Simulation summary

formula & system & functional & summed spin population Σρ(Mg) [electrons] & summed spin population Σρ(Mn) [electrons] & summed spin population Σρ(O) [electrons] \\
\hline
periclase (MgO) & substitutional manganese impurity at the magnesium site, charge state +2, S = 3/2, approximately O_h symmetry & PBEsol on HSE06 geometries & 0.03 & 2.74 & 0.23 \\